Calculated properties

| formula | space group | case | method | remark | result |
|---|---|---|---|---|---|
| AlB2-type plutonium diboride | - | - | PBEsol | not the ground state | density of states N(E) averaged over approximately EF ± 0.2 eV 1.751 states/eV per atom; ⟨vF⟩ 1.385 10⁵ m/s; spin polarization near EF 70.67 %; maximum site-projected spin moment 3.631 μB |
| Y2Al3Si2 (yttrium aluminum silicide) | #12 | -1.2% biaxial strain parallel to (100) | r2SCAN | - | density of states N(E) averaged over approximately EF ± 0.2 eV 0.279 states/eV per atom; total energy per atom referenced to zero strain 3.894 meV per atom; mean in-plane stress (negative in compression) -2.705 GPa |
| HfPd2NiGe2 (hafnium palladium nickel germanide) | #115 | - | HSE06 | - | density of states N(E) averaged over approximately EF ± 0.2 eV 0.445 states/eV per atom |
| ZrSnS2Te2 | #164 | - | HSE06+D3(BJ) | - | density of states N(E) averaged over approximately EF ± 0.2 eV 0.143 states/eV per atom |
| intermetallic Sc2RuPd | #225 | - | PBEsol | - | density of states N(E) averaged over approximately EF ± 0.2 eV 0.371 states/eV per atom; ⟨vF⟩ 4.901 10⁵ m/s |
| 1T-Nb2CS2 | - | at 1.5 gigapascals | optB86b-vdW | - | density of states N(E) averaged over approximately EF ± 0.2 eV 0.292 states/eV per atom |
| FeB-type zirconium monogermanide | - | (001) in-plane biaxial strain of -2.25%, no out-of-plane cell relaxation | rMS-RPBEl | - | density of states N(E) averaged over approximately EF ± 0.2 eV 0.214 states/eV per atom |
| intermetallic W5Ta4Co | #123 | - | SOGGA11 | - | density of states N(E) averaged over approximately EF ± 0.2 eV 0.719 states/eV per atom; spin polarization near EF -5.57 %; maximum site-projected spin moment 0.971 μB |
| MgLaNi2Sb2 (magnesium lanthanum nickel antimonide) | #164 | - | LDA | - | density of states N(E) averaged over approximately EF ± 0.2 eV 0.523 states/eV per atom |
| intermetallic Cr4Fe | #87 | - | r2SCAN+rVV10 | - | density of states N(E) averaged over approximately EF ± 0.2 eV 0.794 states/eV per atom; spin polarization near EF 33.02 %; maximum site-projected spin moment 2.397 μB |
| LaLuSb2 (lanthanum lutetium antimonide) | #123 | - | r2SCAN | - | density of states N(E) averaged over approximately EF ± 0.2 eV 0.088 states/eV per atom; Hill shear modulus 36.69 GPa; Young's modulus (Voigt–Reuss–Hill average) 91.28 GPa; C11 106.6 GPa; C12 54.69 GPa; C13 17.12 GPa |
| intermetallic Pt4Cu3Al | #139 | (001) in-plane biaxial strain of +2%, no out-of-plane cell relaxation | r2SCAN | - | density of states N(E) averaged over approximately EF ± 0.2 eV 0.376 states/eV per atom; total energy per atom referenced to zero strain 14.12 meV per atom; mean in-plane stress (negative in compression) 8.140 GPa |
| Ti2ZrSe2Te4 | P3m1 | - | MS-B86bl | - | density of states N(E) averaged over approximately EF ± 0.2 eV 0.513 states/eV per atom |
| CSi4 | #44 | - | r2SCAN | - | density of states N(E) averaged over approximately EF ± 0.2 eV 0.040 states/eV per atom |
| Ta6WSi (tantalum tungsten silicide) | #200 | - | LDA | - | density of states N(E) averaged over approximately EF ± 0.2 eV 0.787 states/eV per atom |
| intermetallic Cr8Ir | #139 | - | PBEsol | - | density of states N(E) averaged over approximately EF ± 0.2 eV 1.034 states/eV per atom |
| Cu3NiSe2S2 | Cmm2 | - | PBEsol | - | density of states N(E) averaged over approximately EF ± 0.2 eV 0.711 states/eV per atom |
| Hf3ZrCN2 | #160 | ε_[11-20] = +3%, uniaxial | PBEsol | - | density of states N(E) averaged over approximately EF ± 0.2 eV 0.427 states/eV per atom; total energy per atom referenced to zero strain 7.393 meV per atom; σ (uniaxial, tension positive) 7.920 GPa |
| Co2Ag3Al3 | P4/mmm | at 10 GPa | vdW-DF-cx | - | density of states N(E) averaged over approximately EF ± 0.2 eV 0.504 states/eV per atom; spin polarization near EF 6.59 %; maximum site-projected spin moment 0.251 μB |
| MgHf3N4 (magnesium hafnium nitride) | #139 | ε_[001] = +2.25%, uniaxial | WC | - | density of states N(E) averaged over approximately EF ± 0.2 eV 0.196 states/eV per atom |
| intermetallic AuIn4 | #88 | - | BEEF-vdW | - | density of states N(E) averaged over approximately EF ± 0.2 eV 0.412 states/eV per atom |
| Zr6GaN (zirconium gallium nitride) | #148 | - | r2SCAN | - | density of states N(E) averaged over approximately EF ± 0.2 eV 0.831 states/eV per atom |
| L12 TiPd3 | #221 | -1% biaxial strain parallel to (111) | HSEsol | - | density of states N(E) averaged over approximately EF ± 0.2 eV 0.249 states/eV per atom; ⟨vF⟩ 3.997 10⁵ m/s |
| 3R-niobium(IV) sulfide | - | ε = +3% along [11-20], all other strain components zero | TASK | doubtful: the average over energy may be far from the value at the Fermi level itself, and can even change the other way | density of states N(E) averaged over approximately EF ± 0.2 eV 0.923 states/eV per atom |
| intermetallic Fe5Ir | #38 | - | TM | doubtful | density of states N(E) averaged over approximately EF ± 0.2 eV 0.957 states/eV per atom; spin polarization near EF -11.86 %; maximum site-projected spin moment 1.798 μB |
| intermetallic Ba2SnBi5 | #107 | fixed Ba2AlBi5 cell | HSE06 | - | density of states N(E) averaged over approximately EF ± 0.2 eV 0.413 states/eV per atom |
| intermetallic Ta3Os | #223 | ε_[110] = -1.5%, uniaxial | HSE06 | - | density of states N(E) averaged over approximately EF ± 0.2 eV 0.449 states/eV per atom |
| Fe6CN2 | #162 | at 15 gigapascals | PBEsol | - | density of states N(E) averaged over approximately EF ± 0.2 eV 1.003 states/eV per atom; spin polarization near EF -46.67 %; maximum site-projected spin moment 1.250 μB |
| intermetallic Ba2PdHg3Ga4 | #115 | fixed Ba2PdAu3Ga4 cell | WC | - | density of states N(E) averaged over approximately EF ± 0.2 eV 0.481 states/eV per atom |
| tantalum(III) nitride (TaN) | #189 | ε_[1-100] = +3%, uniaxial | PBEsol | doubtful: the average over energy may be far from the value at the Fermi level itself, and can even change the other way | density of states N(E) averaged over approximately EF ± 0.2 eV 0.107 states/eV per atom |
| Hf2Cu2PbSiAs2 | P-4m2 | on the lattice of Hf2Cu2GeSiAs2 | mBEEF | - | density of states N(E) averaged over approximately EF ± 0.2 eV 0.111 states/eV per atom |
| ZrPdSi (zirconium palladium silicide) | #189 | - | r2SCAN | - | density of states N(E) averaged over approximately EF ± 0.2 eV 0.391 states/eV per atom; Hill shear modulus 79.90 GPa; Young's modulus (Voigt–Reuss–Hill average) 207.0 GPa; ΔE relative to Pnma 49.68 meV per atom; Hill-averaged Poisson ratio 0.295; longitudinal wave speed cL in a polycrystal 6.027 km/s |